Within PBE, Y₂NiSiO₆ in P4/mmm is found to have an electronic density of states near the Fermi level (within about 0.2 eV) of 0.143 states/eV per atom, a spin polarization around the Fermi energy of -48.92 % and a maximum atom-resolved spin moment of 0.482 μ_B.

Within LDA, NiAs-type SnCu (ε_[0001] = +1%, uniaxial) is found to have an electronic density of states near the Fermi level (within about 0.2 eV) of 0.325 states/eV per atom, a mean Fermi velocity ⟨v_F⟩ of 11.14 10⁵ m/s, an elastic strain energy of 1.028 meV per atom and a stress along the uniaxial loading direction (positive for tension) of 1.554 GPa.

Within PBE+D3(BJ), CuInO2 in P4mm is found to have an electronic density of states near the Fermi level (within about 0.2 eV) of 0.297 states/eV per atom.

PbCdS₂ in P-6m2 (in the PbZnS₂ lattice) was studied in rVV10, where its electronic density of states near the Fermi level (within about 0.2 eV) equals 0.546 states/eV per atom.

In4S3Te3 in C2/m (+1% biaxial strain in the (100) plane) was studied in r²SCAN+rVV10, where its electronic density of states near the Fermi level (within about 0.2 eV) equals 0.104 states/eV per atom, its elastic strain energy equals 1.619 meV per atom and its mean in-plane normal stress in the tension-positive convention equals 0.947 GPa.

Within PBEsol, ordered Hf₀.₈Zr₀.₂N in I4/mmm is found to have an electronic density of states near the Fermi level (within about 0.2 eV) of 0.304 states/eV per atom.

Au in Fm-3m was studied in LDA, where its electronic density of states near the Fermi level (within about 0.2 eV) equals 0.284 states/eV per atom and its mean Fermi velocity ⟨v_F⟩ equals 13.35 10⁵ m/s.

PdNiSi₂ in P2₁/m ((001) plane strained biaxially by +0.75%) was studied in PBE, where its electronic density of states near the Fermi level (within about 0.2 eV) equals 0.325 states/eV per atom, its elastic strain energy equals 1.074 meV per atom and its mean in-plane normal stress in the tension-positive convention equals 1.717 GPa.

NbMnSi in P-62m was studied in LDA (remark: doubtful: a missing or small moment may come from starting with too little spin, or none), where its electronic density of states near the Fermi level (within about 0.2 eV) equals 0.992 states/eV per atom and its maximum atom-resolved spin moment equals 0.000 μ_B.

MnRu₂Si in Fm-3m (in the MnFe₂Si lattice) was studied in PBE, where its electronic density of states near the Fermi level (within about 0.2 eV) equals 0.527 states/eV per atom, its mean Fermi velocity ⟨v_F⟩ equals 3.551 10⁵ m/s, its spin polarization around the Fermi energy equals 77.96 % and its maximum atom-resolved spin moment equals 2.450 μ_B.

NbW₂Mo₃ in C2/m (+1.6% (001) biaxial strain, out-of-plane dimension fixed) was studied in PBE, where its electronic density of states near the Fermi level (within about 0.2 eV) equals 0.492 states/eV per atom.

Within PBEsol, Au₃Ag₂In₂Sb₃ in C2/m (in the Au₃Ag₂In₂Bi₃ lattice) is found to have an electronic density of states near the Fermi level (within about 0.2 eV) of 0.440 states/eV per atom.